Calculated properties

When tetragonal MgCdSe₂ (magnesium cadmium selenide) (P4̄m2, #115) is calculated with the study of doping limits (r²SCAN+rVV10, against HSE06's band edges), the n-type doping limit below the CBM is -0.47 eV and the p-type doping limit relative to the valence band maximum is 0.15 eV. We ran the study of doping limits (r²SCAN, against HSE06's band edges) on tetragonal Ca₄As₂S (I4̄2d, #122) and found that its n-type doping limit below the CBM is 1.419 eV and its p-type doping limit relative to the valence band maximum is 0.15 eV. When La3Ga5O12 (Ia-3d) is calculated with the study of doping limits (r²SCAN, against HSE06's band edges), the n-type doping limit below the CBM is 0.09 eV and the p-type doping limit relative to the valence band maximum is 0.98 eV. We ran the study of doping limits (r²SCAN, against HSE06's band edges) on CuIn2AsTe2 (I-4m2) and found that its n-type doping limit below the CBM is -0.273 eV and its p-type doping limit relative to the valence band maximum is -0.03 eV. When In2GeS (I-42d) is calculated with the study of doping limits (r²SCAN+rVV10, against HSE06's band edges), the n-type doping limit below the CBM is -0.64 eV, the p-type doping limit relative to the valence band maximum is 0.41 eV and the larger of the n-type and p-type doping limits is 0.41 eV. When orthorhombic Tb(CN₂)F (Cmcm, #63) is calculated with the study of doping limits (r²SCAN, against HSE06's band edges), the n-type doping limit below the CBM is 0.24 eV and the p-type doping limit relative to the valence band maximum is 1.81 eV. When tetragonal Cu₂BeGeTe₄ (I4̄, #82) is calculated with the study of doping limits (r²SCAN+rVV10, against HSE06's band edges), the n-type doping limit below the CBM is 0.23 eV, the p-type doping limit relative to the valence band maximum is -0.19 eV and the minimum of the electron and hole doping limits is -0.19 eV. When HoRhO3 (Pnma) is calculated with the study of doping limits (r²SCAN, against HSE06's band edges), the n-type doping limit below the CBM is 0.647 eV and the p-type doping limit relative to the valence band maximum is -1.18 eV. We ran the study of doping limits (r²SCAN+rVV10, against HSE06's band edges) on monoclinic In₆S₇ (indium sulfide) (P2₁/m, #11) and found that its n-type doping limit below the CBM is 0.426 eV and its p-type doping limit relative to the valence band maximum is 0.02 eV. When monoclinic Cu₂In₂Te₃S (C2, #5) is calculated with the study of doping limits (r²SCAN+rVV10, against HSE06's band edges), the n-type doping limit below the CBM is 0.20 eV, the p-type doping limit relative to the valence band maximum is -0.29 eV and the minimum of the electron and hole doping limits is -0.29 eV. We ran the study of doping limits (r²SCAN+rVV10, against HSE06's band edges) on Ag2HgSnSe3S (Cm) and found that its n-type doping limit below the CBM is -0.108 eV and its p-type doping limit relative to the valence band maximum is 0.27 eV. We ran the study of doping limits (r²SCAN+rVV10, against HSE06's band edges) on CdBe4Te5 (I-4m2) and found that its n-type doping limit below the CBM is 1.00 eV and its p-type doping limit relative to the valence band maximum is -0.83 eV.